Calculated properties

gas-phase dissociative ionization e⁻ + ZrCl3(OSiMe3) → ZrCl3⁺ + OSiMe3 + 2 e⁻ by ωB97M-V//ωB97X-D3(BJ) (remark: not checked against measurements) => 0 K thermochemical limit for the reaction 13.65 eV
clean (111) facet of Cu, tricarbonyl(2,3-dimethylbutadiene)ruthenium adsorbed on a full inhibitor layer of acetic acid (bound by AcOH → C2H3O2* + ½ H2; 6.7 per nm²), 1.48 nm² cell by rev-vdW-DF2//r2SCAN+rVV10 (remark: not checked against measurements) => E_ads of the molecule (negative = bound) -0.37 eV
H + Kr system (two neutral atoms in free space), lowest electronic state found, relative to the separate atoms by scalar-relativistic r2SCAN (remark: not checked against measurements) => interatomic potential at 0.6 Å 58.06 eV, interatomic potential at 0.7 Å 35.53 eV, interatomic potential at 0.8 Å 22.23 eV, interatomic potential at 0.9 Å 14.38 eV, interatomic potential at 1 Å 9.656 eV, interatomic potential at 1.1 Å 6.696 eV
zinc-blende gallium(III) phosphide, Mo_Ga, charge -1, no free-carrier scattering, 1e20 defects/cm³ by HSE06 (partly with r2SCAN force constants) + T-matrix and Boltzmann transport (remark: the same calculation in r2SCAN missed its lab check on dopants that give free carriers; the defect's scattering is probably a little low; from a small supercell, whose images affect the defect strongly) => lattice thermal conductivity reduction at 300 K 25 %, increase in inverse thermal conductivity at 300 K 3.0 m K/kW
SiHCl2 adsorbed on Si/Ti-terminated C54-TiSi2(131) (axes a < b < c) by RPBE//rev-vdW-DF2 (remark: the same calculation in rev-vdW-DF2 missed its lab check; some starts fell apart, so it may be short-lived) => formation energy referenced to gas-phase HCl, SiH4 and H2 -2.38 eV
borophosphosilicate glass (Si28B6P4O75, B:P:Si = 3:2:14), reaction Si-O + NH3 → Si-NH2 + H-O of one molecule with one Si-O bond, at one 1.61 Å bond picked as typical, with the attacked Si bonded to 4 O, and the leaving O to 2 Si at an angle of 150° to the bond by PBE0-D3(BJ) on r2SCAN+rVV10 geometries (remark: the glass is a bond-switching model) => calculated E_LUMO − E_HOMO at Γ for the starting cell without the molecule 7.63 eV, calculated cell bandgap at the Γ point with the molecule adjacent, prior to reaction 7.53 eV, calculated zone-center band gap of the transition-state supercell 7.46 eV, calculated HOMO–LUMO gap of the product cell at Γ 7.22 eV
Zr-doped wurtzite GaN with Zr on 12.5% of cation sites and charge-compensating vacancies on 4.17% of cation sites, stress-free, one quasi-random Ga40Zr6N48 cell by r2SCAN meta-GGA (remark: not checked against measurements) => a-axis length 3.249 Å, c 5.176 Å
gaseous AlMe2(NH2), name: amidodimethylaluminium by r2SCAN-D4//ωB97X-D3(BJ) (remark: this method's mean absolute error is over its lab check's limit) => VIE 9.13 eV
the reaction Ta(CH3)2* + H* → Ta(CH3)* + CH4* on Si-terminated TaSi2(10-12) by RPBE//rev-vdW-DF2 (remark: this method puts whole depositions too far uphill) => ΔE_rxn (species adsorbed separately) -0.73 eV
diamond cubic silicon, Rh_Si, net spin 1 μB at charge 0 and 0 μB at charge -1 by HISS + one-dimensional multiphonon theory with HSE06 coupling (remark: from an extrapolated curve; such values missed their lab check badly, and real capture can be far faster) => direct multiphonon electron capture cross-section at 300 K, charge state 0 1.2e-15 cm²
Rh3Te2 (Cmcm), r2SCAN structure, axes a < c < b by r2SCAN meta-GGA => average Fermi velocity 4.63 ×10⁵ m/s
SiClN(C(CH3)(NCH3))(CH3) on a δ-Ni2Si(100) surface with an outermost Ni layer (Miller indices for b < a < c) by r2SCAN+rVV10//rev-vdW-DF2 (remark: the same calculation in rev-vdW-DF2 missed its lab check) => formation energy relative to CH4(g), NH3(g), SiH4(g), HCl(g) and H2(g) 1.15 eV
non-crystalline SiO2 with free OH at an areal density of 1.4 nm⁻², etch step (*O)3SiF + HF(g) → (*O)2SiF2 + *OH (HF breaking the Si-O back bond), at the Si that starts bonded to F at 1.58, O at 1.62, O at 1.64 and O at 1.66 Å, whose 1.66 Å bond breaks, 1.45 nm² cell by r2SCAN+rVV10 (remark: one patch of a glass that a learned potential made; one site of one small amorphous model; the surface is metastable, as it has a lower form; charges from the smooth valence density) => AIM atomic charge of the reacting Si at the TS geometry 3.24 e, AIM atomic charge of the reacting O at the TS geometry -1.54 e, AIM atomic charge of the reacting F at the TS geometry -0.80 e, AIM atomic charge of the reacting H at the TS geometry 0.69 e
chlorinated α-Al2O3(0001), with 5.1 terminal Cl and 5.1 bridging OH per nm², etch step *AlCl + *OH + HCl(g) → *AlCl-Cl + H2O(g) (HCl turning OH into H2O), 1.37 nm² cell by ωB97M-V//r2SCAN+rVV10 (remark: not checked against measurements; the product is barely a minimum) => ΔE_rxn (separated reactants → adsorbed products, before desorption) 1.37 eV
amorphous InGaZnO4 of low density (5.24 g/cm³), O atom (bonded to 2 In, 1 Ga and 1 Zn; 2.97 Å from the defect) at interstitial H (charge -1; as H on metal; nearest metals Zn at 1.7 Å, Zn at 1.8 Å, In at 3.1 Å, In at 3.4 Å and Zn at 3.7 Å) by r2SCAN meta-GGA (remark: such values missed their lab check; a learned potential made the glass; the structure isn't a minimum in HSE06; usually not the lowest form at this charge; includes a lasting rearrangement of the glass) => C_Q (e²qQ/h) of ¹⁷O 2.84 MHz, quadrupolar asymmetry parameter ηQ 0.56
P42/nmc-phase HfO2 whose cation sites are 6.25% Al and whose O sites are 1.56% vacant, the vacancies compensating the dopant, clamped to the polar phase's (111) plane at -3% biaxial strain, in its own lowest orientation, one quasi-random Hf30Al2O63 cell by r2SCAN+rVV10 (remark: the tetragonal cell is distorted, and is tetragonal only on average) => density 10.084 g/cm^3, effective IR-active phonon frequency 304 cm-1